DFT results

With rev-vdW-DF2//r2SCAN+rVV10, we obtain for the reaction Ta(NtBu)(NMe2)3 → Ta(NtBu)(NMe2)2* + NMe2* (Ta(NtBu)(NMe2)3 = (tert-butylimido)tris(dimethylamido)tantalum) at a full inhibitor layer of butanethiol (bound by BuSH → C4H9S* + ½ H2; 5.7 per nm²) on Ru (0001), bare (supercell area of 1.57 nm²) (remark: not checked against measurements; a surface atom is drawn up, over an unknown barrier; from a constrained structure, not a true saddle) a ΔE‡ relative to the separated reactants of 6.94 eV, an E_a from the adsorbed state of 7.59 eV and an E_TS(inhibited) − E_TS(uninhibited), each at its best site of 9.85 eV.